Simulation summary

AlCu$_3$La$_2$ in #194
functional: r2SCAN meta-GGA
ρ × λ (worst axis): 21.4 ×10⁻¹⁶ Ω m²